Calculated properties

[PBEsol on HSE06 geometries] SiO2/4H-SiC structure with polar interfaces, O vacancy with added 2 H (charge +2; 1.2 Å into the amorphous SiO2 from the interface at the Si face (0001) of 4H-SiC; nearest its centre are O at 1.2 Å, O at 2.1 Å and Si at 2.2 Å) in a stack (remark: atoms' shifts narrowly missed their lab check; one small model of the interface; the passivant doesn't stay bonded at the defect): defect-induced O 1s BE shift in the initial-state approximation (one atom, 3.2 Å from the defect center) = 1.67 eV, defect-induced Si 2p BE shift in the initial-state approximation (one atom, 3.3 Å from the defect center) = 1.61 eV, defect-induced O 1s BE shift in the initial-state approximation (one atom, 3.4 Å from the defect center) = 0.77 eV, defect-induced C 1s BE shift in the initial-state approximation (one atom, 3.7 Å from the defect center) = 0.50 eV, initial-state O 1s core-level shift (CLS) in binding energy due to the defect for a single atom at 3.8 Å from its centre (lower in value of 2 inequivalent sites there) = 0.65 eV, defect-induced O 1s XPS binding energy shift in the initial-state approximation for the one atom of the higher-valued of 2 types located 3.8 Å from the center of the defect = 1.20 eV
[PBEsol on HSE06 geometries] a-Al2O3-coated a-SiO2, interstitial H (charge +1; 2.3 Å into the amorphous SiO2 from the interface; nearest its centre are H at 0.0 Å, O at 1.0 Å and O at 2.0 Å) in a stack (remark: atoms' shifts narrowly missed their lab check; one small model of the interface; includes a wider rearrangement of the stack): defect-induced O 1s BE shift in the initial-state approximation (one atom, 3.4 Å from the defect center) = 0.41 eV, initial-state O 1s core-level shift (CLS) in binding energy due to the defect for a single atom at 3.5 Å from its centre (lower in value of 2 inequivalent sites there) = 0.35 eV, defect-induced O 1s XPS binding energy shift in the initial-state approximation for the one atom of the higher-valued of 2 types located 3.5 Å from the center of the defect = 0.48 eV, defect-induced O 1s BE shift in the initial-state approximation (one atom, 3.6 Å from the defect center) = -0.21 eV
[PBEsol on HSE06 geometries] SiO2 on InGaZnO4 (both amorphous, model 2), Cu on Ga's site with added H (charge -1; 3.7 Å into the amorphous InGaZnO4 from the interface; nearest its centre are Cu at 1.0 Å, H at 1.0 Å and O at 1.9 Å) in a stack (remark: atoms' shifts narrowly missed their lab check; one small model of the interface; includes a wider rearrangement of the stack; a lower structure may be missing): defect-induced O 1s BE shift in the initial-state approximation (one atom, 3.4 Å from the defect center) = -0.16 eV, defect-induced Ga 2p BE shift in the initial-state approximation (one atom, 3.5 Å from the defect center) = 0.18 eV, defect-induced O 1s BE shift in the initial-state approximation (one atom, 3.7 Å from the defect center) = 0.18 eV, defect-induced O 1s BE shift in the initial-state approximation (one atom, 3.9 Å from the defect center) = 0.32 eV, defect-induced Ga 2p BE shift in the initial-state approximation (one atom, 3.9 Å from the defect center) = -0.06 eV
[PBEsol on HSE06 geometries] ZrO2/SiO2 on Si(001), Si dangling bond (backed by three Si) (charge -1; 0.4 Å into the Si from the Si/SiO2 interface at the channel's lower face; nearest its centre are Si at 0.0 Å, Si at 2.3 Å and Si at 2.4 Å) in a stack (remark: atoms' shifts narrowly missed their lab check; one small model of the interface): defect-induced O 1s XPS binding energy shift in the initial-state approximation, averaged over the 3 atoms forming the higher-valued of 2 sets located 3.5 Å from the center of the defect = -0.24 eV, defect-induced Si 2p BE shift in the initial-state approximation (one atom, 3.5 Å from the defect center) = -0.17 eV, average initial-state Si 2p BE shift due to the defect for 2 atoms 3.7 Å from its center = -0.33 eV, defect-induced Si 2p BE shift in the initial-state approximation (one atom, 3.8 Å from the defect center) = -0.31 eV, average initial-state Si 2p BE shift due to the defect for 3 atoms 3.9 Å from its center = -0.30 eV, defect-induced O 1s BE shift in the initial-state approximation (one atom, 3.9 Å from the defect center) = -0.22 eV
[PBEsol on HSE06 geometries] HfO2/SiO2 on Si0.75Ge0.25(001) strained to Si, Si dangling bond (backed by two Ge and one Si) with added S (charge -1; 0.2 Å into the Si0.75Ge0.25 from the Si0.75Ge0.25/SiO2 interface at the channel's lower face; nearest its centre are S at 1.1 Å, Si at 1.1 Å and Si at 2.5 Å) in a stack (remark: atoms' shifts narrowly missed their lab check; one small model of the interface; the alloy is an ordered stand-in): defect-induced O 1s BE shift in the initial-state approximation (one atom, 3.3 Å from the defect center) = -0.36 eV, initial-state O 1s core-level shift (CLS) in binding energy due to the defect for a single atom at 3.5 Å from its centre (lower in value of 2 inequivalent sites there) = -0.23 eV, defect-induced O 1s XPS binding energy shift in the initial-state approximation for the one atom of the higher-valued of 2 types located 3.5 Å from the center of the defect = 0.04 eV, defect-induced O 1s BE shift in the initial-state approximation (one atom, 3.6 Å from the defect center) = 0.12 eV, defect-induced Si 2p BE shift in the initial-state approximation (one atom, 3.9 Å from the defect center) = -0.18 eV, defect-induced O 1s BE shift in the initial-state approximation (one atom, 4.0 Å from the defect center) = 0.03 eV
[PBEsol on HSE06 geometries] a-Al2O3-coated a-InGaZn4O7, N on O's site with added H (charge +5; spin moment 1 μB; 6.7 Å into the amorphous InGaZn4O7 from the interface; nearest its centre are H at 1.0 Å, N at 1.0 Å and O at 1.6 Å) in a stack (remark: atoms' shifts narrowly missed their lab check; one small model of the interface; includes a wider rearrangement of the stack; an unsure alignment; atoms move off their sites): defect-induced O 1s BE shift in the initial-state approximation (one atom, 2.9 Å from the defect center) = 0.31 eV, defect-induced In 3d BE shift in the initial-state approximation (one atom, 3.1 Å from the defect center) = 0.78 eV, defect-induced Zn 2p BE shift in the initial-state approximation (one atom, 3.2 Å from the defect center) = 1.21 eV, defect-induced Zn 2p BE shift in the initial-state approximation (one atom, 3.3 Å from the defect center) = 0.90 eV, defect-induced Zn 2p BE shift in the initial-state approximation (one atom, 3.4 Å from the defect center) = 1.48 eV, defect-induced Zn 2p BE shift in the initial-state approximation (one atom, 3.5 Å from the defect center) = 0.67 eV
[PBEsol on r2SCAN geometries] orthorhombic Hf0.5Zr0.5O2 between TiN(111) electrodes with 5.6 more O per nm², H on O's site (1.9 Å into the orthorhombic Hf0.5Zr0.5O2 from the electrode's outer plane that the polarization points towards; nearest its centre are H at 0.0 Å, Hf at 2.0 Å and Ti at 2.0 Å) in a stack (remark: atoms' shifts narrowly missed their lab check; one small model of the interface; the oxide has a head-to-head domain wall): initial-state O 1s core-level shift (CLS) in binding energy due to the defect for a single atom at 2.7 Å from its centre (lower in value of 2 inequivalent sites there) = -0.17 eV, defect-induced O 1s XPS binding energy shift in the initial-state approximation for the one atom of the higher-valued of 2 types located 2.7 Å from the center of the defect = -0.03 eV, defect-induced Ti 2p BE shift in the initial-state approximation (one atom, 2.8 Å from the defect center) = -0.24 eV, defect-induced O 1s BE shift in the initial-state approximation (one atom, 2.8 Å from the defect center) = -0.09 eV, defect-induced N 1s BE shift in the initial-state approximation (one atom, 3.1 Å from the defect center) = -0.02 eV, defect-induced Hf 4f BE shift in the initial-state approximation (one atom, 3.2 Å from the defect center) = -0.09 eV
[PBEsol on r2SCAN geometries] HfO2 (monoclinic, (010) orientation) between TiN(001) electrode layers, O vacancy (4.4 Å into the monoclinic HfO2(010) from the electrode's outer plane; nearest its centre are Hf at 2.1 Å, Hf at 2.1 Å and Hf at 2.1 Å) in a stack (remark: atoms' shifts narrowly missed their lab check; one small model of the interface; the stack has a lower, rebuilt form): initial-state O 1s core-level shift (CLS) in binding energy due to the defect for a single atom at 2.5 Å from its centre (lower in value of 2 inequivalent sites there) = 0.10 eV, defect-induced O 1s XPS binding energy shift in the initial-state approximation for the one atom of the higher-valued of 2 types located 2.5 Å from the center of the defect = 0.24 eV, average initial-state O 1s BE shift due to the defect for 2 atoms 2.7 Å from its center = 0.08 eV, defect-induced O 1s BE shift in the initial-state approximation (one atom, 3.1 Å from the defect center) = -0.05 eV, defect-induced O 1s BE shift in the initial-state approximation (one atom, 3.4 Å from the defect center) = -0.05 eV, average initial-state O 1s BE shift due to the defect for 2 atoms 3.5 Å from its center = -0.01 eV
[PBEsol on HSE06 geometries] HfO2 on Si(001), Si dangling bond (backed by two Si and one O) (charge 0; spin moment 1 μB; 0.5 Å into the Si from the interface; nearest its centre are Si at 0.0 Å, O at 1.7 Å and Si at 2.4 Å) in a stack (remark: atoms' shifts narrowly missed their lab check; one small model of the interface): defect-induced O 1s BE shift in the initial-state approximation (one atom, 3.7 Å from the defect center) = -0.01 eV, average initial-state Si 2p BE shift due to the defect for 2 atoms 3.7 Å from its center = 0.01 eV, defect-induced O 1s BE shift in the initial-state approximation (one atom, 3.8 Å from the defect center) = -0.01 eV, defect-induced Si 2p BE shift in the initial-state approximation (one atom, 3.9 Å from the defect center) = 0.00 eV, defect-induced O 1s BE shift in the initial-state approximation (one atom, 4.0 Å from the defect center) = 0.01 eV, average initial-state Si 2p BE shift due to the defect for 2 atoms 4.0 Å from its center = 0.01 eV
[PBEsol on HSE06 geometries] a-ZrO2-coated a-Al2O3, O vacancy (charge 0; 1.9 Å into the amorphous ZrO2 from the interface; nearest its centre are Zr at 2.0 Å, Zr at 2.1 Å and Zr at 2.2 Å) in a stack (remark: atoms' shifts narrowly missed their lab check; one small model of the interface): defect-induced O 1s BE shift in the initial-state approximation (one atom, 3.6 Å from the defect center) = -0.01 eV, defect-induced Al 2p BE shift in the initial-state approximation (one atom, 3.6 Å from the defect center) = 0.06 eV, defect-induced O 1s BE shift in the initial-state approximation (one atom, 3.7 Å from the defect center) = 0.03 eV, defect-induced Zr 3d BE shift in the initial-state approximation (one atom, 3.9 Å from the defect center) = -0.03 eV
[PBEsol on HSE06 geometries] HfO2/SiO2 gate stack on Si(001), O vacancy (charge +2; 1.6 Å into the amorphous HfO2 from the SiO2/HfO2 interface nearest the channel's upper face; nearest its centre are O at 1.1 Å, O at 1.5 Å and Hf at 2.0 Å) in a stack (remark: atoms' shifts narrowly missed their lab check; one small model of the interface; includes a wider rearrangement of the stack; atoms move off their sites; the defect has rebonded away from its first site): defect-induced O 1s BE shift in the initial-state approximation (one atom, 1.1 Å from the defect center) = 0.58 eV, defect-induced O 1s BE shift in the initial-state approximation (one atom, 1.5 Å from the defect center) = 0.16 eV, defect-induced Hf 4f BE shift in the initial-state approximation (one atom, 2.0 Å from the defect center) = 0.06 eV, defect-induced Hf 4f BE shift in the initial-state approximation (one atom, 2.1 Å from the defect center) = 0.19 eV, defect-induced Hf 4f BE shift in the initial-state approximation (one atom, 2.5 Å from the defect center) = -0.30 eV, defect-induced O 1s BE shift in the initial-state approximation (one atom, 2.7 Å from the defect center) = 0.50 eV
[PBEsol on HSE06 geometries] SiO2 on Si3N4, Si dangling bond (backed by two N and one O) with As in place of the Si (charge -2; at the interface; nearest its centre are As at 0.0 Å, N at 1.8 Å and O at 1.9 Å) in a stack (remark: atoms' shifts narrowly missed their lab check; one small model of the interface): defect-induced O 1s XPS binding energy shift in the initial-state approximation for the one atom of the higher-valued of 2 types located 3.6 Å from the center of the defect = -0.95 eV, defect-induced N 1s BE shift in the initial-state approximation (one atom, 3.6 Å from the defect center) = -1.05 eV, defect-induced Si 2p BE shift in the initial-state approximation (one atom, 3.6 Å from the defect center) = -0.88 eV